Computed values

Ag₂CaSr in No. 51, neutral Sr vacancy, 32-atom cell, chemical potentials of the pure elements by SG4 (remark: doubtful: it includes the strain energy of another functional's geometry) -> formation energy 2.25 eV
NiF3 in R-3, (11-20) surface, 12.0 Å film by vdW-DF -> largest spin moment on one atom 0.885 μB